Formula	Space group	Case	Method	Result
Hf4Sb3AsBi4	I4mm, tetragonal	-	optB88-vdW	mean density of states in a window of roughly ±0.4 eV centred on E_F 0.346 states/eV per atom; alloy formation enthalpy from the P4/nmm parent compounds HfAsBi and HfSbBi 18.43 meV per atom
ordered Nb2Te0.5S0.5	Imma, orthorhombic	-	HSE12s	mean density of states in a window of roughly ±0.4 eV centred on E_F 0.511 states/eV per atom
Hf4Nb4ZnIn	Cmmm	-	rev-vdW-DF2	mean density of states in a window of roughly ±0.4 eV centred on E_F 0.913 states/eV per atom
V3Cr2W7	Immm	-	DFT (LDA)	mean density of states in a window of roughly ±0.4 eV centred on E_F 0.527 states/eV per atom
Y3GaN	Pm-3m, cubic	-	DFT (r2SCAN)	mean density of states in a window of roughly ±0.4 eV centred on E_F 0.372 states/eV per atom
tantalum nitride	Cmcm, orthorhombic	-	HSE12	mean density of states in a window of roughly ±0.4 eV centred on E_F 0.175 states/eV per atom
TiMo3S2Se6	P3m1, trigonal	ε_biax = -3% in the (0001) plane	vdW-DF3-opt1	mean density of states in a window of roughly ±0.4 eV centred on E_F 0.202 states/eV per atom
V3CrRu4	Im-3m, cubic	-	PBEsol+SOC	mean density of states in a window of roughly ±0.4 eV centred on E_F 1.292 states/eV per atom; maximum local spin moment 2.364 Bohr magnetons; magnitude of the largest atomic orbital magnetic moment 0.005 Bohr magnetons